- Mg$_3$CdSn$_2$O$_8$ in C2/m, neutral V$_{Sn}$ defect, 28-atom cell: DSH calculated E$_{LUMO}$ − E$_{HOMO}$ 2.201 eV, cell spin magnetic moment 4 Bohr magnetons, largest on-site spin moment 0.855 Bohr magnetons
- PtSSe in P$\bar{3}$m1, 2D sheet, 2 layers: r2SCAN+rVV10 electron affinity 5.1 eV
- HfZrTiPtAu$_2$Al$_3$ in Pm: DFT (LDA) (remark: doubtful: it includes the strain energy of another functional's geometry) formation enthalpy -0.8 eV/atom
- NbV$_3$O$_{10}$ in Pm: r2SCAN+rVV10 hole conductivity effective mass (directional harmonic mean) 2.839 m_0